| Compound | Symmetry | Case | Theory | Remark | Result |
|---|---|---|---|---|---|
| hexagonal Co | P63/mmc, no. 194 | brittle cleavage along a (0001) sheet of Bi solutes occupying Co lattice sites, 4.78 Bi per nm² or 1 per 4 primitive cells of the plane, neutral cell, cut between atomic planes 1.98 Å apart | DFT-PBEsol | - | rigid separation energy (at a rigid opening of 0.25 Å) 0.320 J/m²; rigid separation energy (at a rigid opening of 0.45 Å) 0.812 J/m²; rigid separation energy (at a rigid opening of 0.51 Å) 0.971 J/m²; rigid separation energy (at a rigid opening of 0.65 Å) 1.338 J/m²; rigid separation energy (at a rigid opening of 0.9 Å) 1.930 J/m²; rigid separation energy (at a rigid opening of 1.4 Å) 2.780 J/m² |
| the reaction SiH3CH3* → SiH2CH3* + H* on Si-terminated CoSi2(111) precovered with 4.0 (Cp) per nm² | - | 1.49 nm² cell | harmonic transition-state theory on rev-vdW-DF2 | this method missed its lab check on clean surfaces' barriers; the layer has a lower arrangement that the search missed; the barrier may be too high, as the path starts above the reactants' lowest state; the saddle is mainly another motion than the bond's breaking | log10 of the forward rate constant in s⁻¹ (200 °C) -2.1; log10 of the forward rate constant in s⁻¹ (300 °C) 0.2; log10 of the forward rate constant in s⁻¹ (400 °C) 1.8; log10 of the reaction probability per collision from the gas (300 °C, if the layer doesn't block it) -12.3 |
| gas-phase abstraction Rh(C2H4)2(acac) + Br → Rh(CH3C(O)CHC(CH2)O)(C2H4)2 + HBr | - | acac: acetylacetonate | PW6B95-D3(BJ)//ωB97X-D3(BJ) | the same calculation in ωB97M-V missed its lab check on activation energies; the saddle lies below the separated products | activation enthalpy at 298 K (from separated reactants, doublet path) 20.0 kJ/mol |
| bond scission in Mo(C6H6)(CO)3* to give Mo(CO)3* and C6H6* on Mo(110) with a pre-existing NH adlayer of density 9.1 nm⁻² | - | 1.75 nm² cell | harmonic transition-state theory on RPBE//rev-vdW-DF2 | counts from the reactant's rearranged layer; the top may be too high, as its layer is in a higher form than the reactant's; only an estimate, as no saddle converged; may be too fast, as any rise to the separated fragments isn't counted | log10 of the reaction probability per collision from the gas (300 °C, if the layer doesn't block it) -16.3 |
| Nb(110) (clean surface) | - | ordered monolayer of the thiol C4H10S (R-SH → RS* + ½ H2, R = butyl), 5.21 molecules per nm², 2 per cell | optB88-vdW on rev-vdW-DF2 geometries | not checked against measurements | reaction energy per molecule (from the uncoated surface and the gas, negative if favourable) -2.89 eV |
| SiH2Cl2 on a GaAs(110) slab terminated by one OH per top Ga atom and one H per top As atom | - | coverage 0.74 per nm², reacted: split into SiOH3Cl (with OH from the surface, unbound) and Cl (on Ga), 1 Si-Cl bond opened | ωB97M-V//r2SCAN+rVV10 | not checked against measurements; the surface is metastable, as it has a lower form; other products may be lower | reactive adsorption energy from the gas (negative if exothermic) -1.72 eV |
| initially bare monoclinic HfO2(-111), then modified (O replaced by 2 Cl: 3.1 per nm²) | - | recoil ejection of Hf from the surface, kick along the outward normal to the Hf atom, which has 4 Hf-O and 2 Hf-Cl bonds to the surface and lies 2.33 Å below the highest atom, 1.31 nm² cell at 0 K, one trajectory after a recoil of 21.91 eV, the departing fragment being the kicked atoms with any ligands that hung on them, less any that have broken away | r2SCAN molecular dynamics | may be off, as the trajectory didn't conserve energy well | greatest force pulling the departing fragment back 8.22 eV/Å; rise of the departing fragment at the greatest force 0.77 Å |
| bilayer of GaSe-type Ga2SeTe (Se-Ga-Ga-Te from the bottom) on ZrSe2 in AbC BaaB stacking | - | sites lettered from the bottom, anions in capitals, strained to a common lattice | optB86b-vdW | not checked against measurements; rough, as the gap is nearly or fully closed | calculated band gap 0.0 eV |
| hexagonal MoP | P-6m2, no. 187 | interstitial iron atom | DFT-r2SCAN | - | Bader charge of Fe -0.23 e; magnetic moment of Fe 1.12 μB; relaxation volume 12.9 Å³; shortest Fe-P distance 2.05 Å; shortest Fe-Mo distance 2.54 Å |
| (101) surface of α-cristobalite SiO2 with 4.9 Q³ silanols per nm² | - | reaction O-Pd(acac)* + H2 → O-PdH* + Hacac (co-reactant's ligand exchange; following O-H* + Pd(acac)2 → O-Pd(acac)* + Hacac; the grafted Pd is bonded to one O and one OH of the surface), 1.63 nm² cell | rev-vdW-DF2//r2SCAN+rVV10 | r2SCAN+rVV10 missed its lab check on barriers | activation barrier (from the adsorbed state) 1.09 eV; transition-state energy (relative to the separated reactants) 1.01 eV; reverse barrier (from the adsorbed products) 0.80 eV; overall barrier (largest rise from any state to a later one, desorption included) 1.22 eV |
| amorphous InGaZnO4 (cooled at 3 K/ps) | - | Ga atom (bonded to 4 O; 3.53 Å from the defect) at an O vacancy holding one H (charge -1; as H on metal; the missing O was bonded to 2 In and 2 Zn; nearest metals In at 1.7 Å, Zn at 1.9 Å, In at 2.1 Å, Zn at 2.4 Å and Ga at 3.4 Å) | LAK on r2SCAN geometries | such values missed their lab check; a learned potential made the glass; it may ionize in a larger cell; metals trap two of the electrons, and in HSE06 such forms are almost never as stable as charge +1; the sign means little, as η is near 1 | quadrupole coupling C_Q of ⁷¹Ga -30.5 MHz |
| single Ge vacancy in the near-interface region of Al2O3 on (001)-oriented Ge | - | 3.3 Å into the Ge from interface 1, the upper (001) face of Ge against Al2O3, at a site bonded to 4 Ge | DFT-r2SCAN | one site in one model; the defect moves or rebonds away from this site; its rebonding leaves an atom further out short of a bond; not converged with the cell's size; a charge may be bound only by the small cell; the same calculation in HSE06 missed its lab check | effective correlation energy U (charge -2) 0.29 eV |
| vapor-phase ligand metathesis of RhH2Cl with SiH4 giving RhH3 and SiH3Cl | - | - | PW6B95-D3(BJ)//ωB97X-D3(BJ) | not checked against measurements | reaction enthalpy at 298 K -46.6 kJ/mol |
| the reaction SiBr2CH3* → CH3* + SiBr2* on Si-terminated ZrSi2(021) (axes c < a < b) | - | - | RPBE//rev-vdW-DF2 | - | activation barrier from the adsorbed reactant 1.70 eV |
| cubic ordered Ga0.875Al0.125As | F-43m, no. 216 | sodium dopant on an aluminum site, an ordered alloy | DD-RSH-CAM | spin-orbit coupling matters here, and is left out; a charge may not be stable; a less sure level | transition level above valence band (-1/-2) 0.67 eV; transition level below conduction band (-1/-2) 1.04 eV |
| vapour-phase ligand metathesis Pt(CH3)2(1,5-C8H12) + TiCl4 → Pt(CH3)Cl(1,5-C8H12) + Ti(CH3)Cl3 | - | cod: 1,5-cyclooctadiene | transition-state theory with Eckart tunneling on PW6B95-D3(BJ)//ωB97X-D3(BJ) | not checked against measurements | log10 of the rate constant in cm³ molecule⁻¹ s⁻¹ (100 °C, high-pressure limit) -23.6; log10 of the rate constant in cm³ molecule⁻¹ s⁻¹ (200 °C, high-pressure limit) -22.0; log10 of the rate constant in cm³ molecule⁻¹ s⁻¹ (300 °C, high-pressure limit) -21.0; log10 of the rate constant in cm³ molecule⁻¹ s⁻¹ (400 °C, high-pressure limit) -20.2 |
| amorphous HfO2 on amorphous Al2O3 | - | O atom (bonded to 3 Al at 1.79 to 1.91 Å; 2.5 Å from the defect's centre; 2.8 Å into the amorphous Al2O3 from the interface) at an O vacancy (charge 0; 3.1 Å into the amorphous Al2O3 from the interface) in a stack | HSE06 ΔSCF | atoms' shifts narrowly missed their lab check; one small model of the interface | core-level O 1s binding-energy shift (relative to the same atom without the defect) 0.08 eV |
| gaseous IrHCl2 | - | name: dichlorohydridoiridium | binary-encounter-Bethe (BEB) theory on G0W0 levels//ωB97X-D3(BJ) | not checked against measurements | electron-impact ionization rate coefficient (Maxwellian electrons, kT = 2 eV) 3.5e-16 m³/s; electron-impact ionization rate coefficient (Maxwellian electrons, kT = 3 eV) 3e-15 m³/s; electron-impact ionization rate coefficient (Maxwellian electrons, kT = 5 eV) 2e-14 m³/s; electron-impact ionization rate coefficient (Maxwellian electrons, kT = 10 eV) 1e-13 m³/s |
| NaCl-type MgO with 4 Be substituted for Mg per 16 formula units | - | one quasi-random cell, (111) film clamped to the lattice of TiN, space group P1, pseudocubic axes a ≤ b ≤ c | r2SCAN+rVV10 | this method missed its lab check; for one orientation of the dopants; the film keeps a shear from its dopants' order; r2SCAN+rVV10 missed a lab check of how strain shifts anatase's soft mode | soft-mode frequency along c 437 cm-1; soft-mode share of the ionic permittivity along a 0.06; soft-mode share of the ionic permittivity along c 0.10 |
| amorphous mixed oxide of indium, gallium and zinc in the atomic proportions 2:3:1 | - | O atom (bonded to 2 In and 1 Ga; 2.46 Å from the defect) at interstitial H (charge +1; as a hydroxyl; nearest metals Ga at 2.4 Å, Ga at 2.5 Å, Ga at 3.2 Å, Ga at 3.2 Å and In at 3.5 Å) | DFT-r2SCAN | not checked against measurements; a learned potential made the glass; includes a lasting rearrangement of the glass; without the cell's charged background, about 0.2 eV higher per unit of positive charge; with the core hole its sign may differ | initial-state O 1s binding-energy shift (relative to its element's mean in the defect-free film) -0.32 eV; initial-state O 1s binding-energy shift (relative to the same atom without the defect) 0.11 eV |
| vitreous GeS2 | - | reaction Ge-S + HCl → Ge-Cl + H-S of one molecule with one Ge-S bond, at the bond with the lowest transition state found | r2SCAN on r2SCAN+rVV10 geometries | barely checked against measurements; a learned potential made the glass; probably about 0.2 eV too low, to judge by coupled cluster on molecules; the molecule may have easier ways to react; the attacked bond doesn't fully break | activation barrier (from the molecule's lowest state beside the bond) 0.05 eV |
| the reaction Al(CH3)2Cl* → Al(CH3)Cl* + CH3* on Al/Sc-terminated Al3Sc(111) precovered with 3.0 (Cp) per nm² | - | 2.03 nm² cell | harmonic transition-state theory on optB88-vdW//rev-vdW-DF2 | the same calculation in rev-vdW-DF2 missed its lab check on clean surfaces' barriers; the surface itself rearranges; may include a further rebuilding of the surface; may be too fast, as any rise to the separated fragments isn't counted | log10 of the forward rate constant in s⁻¹ (200 °C) 1.9; log10 of the forward rate constant in s⁻¹ (300 °C) 3.7; log10 of the forward rate constant in s⁻¹ (400 °C) 4.9 |
| Ru(0001) surface with a (2×2) overlayer of O in hcp hollows at 0.25 ML coverage | - | band of the antisymmetric C-H stretch of CH3 bonded to C (2 modes per cell) at the reacting site after the step Pt(MeCp)Me3 → Pt(MeCp)Me2* + Me*, 1.0 nm² cell | r2SCAN+rVV10 | the product may have lower forms | mean length of the stretching bonds 1.093 Å; Cartesian force constant between the bond's two atoms (along the bond) 29.9 eV/Å² |
| alpha-quartz GeO2 | - | aluminum dopant on a germanium site complexed with an interstitial hydrogen atom, charge +1, spin 1/2, about C1 symmetry, nucleus: Ge with 4 O at 1.73 to 1.74 Å, 3.56 Å from the atom with the most spin | DD-PBE0 on HSE06 geometries | HSE06, which gave the structure, may spread the hole too far; the isotropic part lacks core polarization | isotropic ⁷³Ge hyperfine coupling a 0.68 MHz; axial ⁷³Ge hyperfine coupling b (A∥ = a + 2b) -0.06 MHz |